compound & symmetry & functional & E$_f$ [eV atom⁻¹] \\
\hline
RbAgTe & P6$_3$/mmc & r2SCAN+rVV10 & -0.7 \\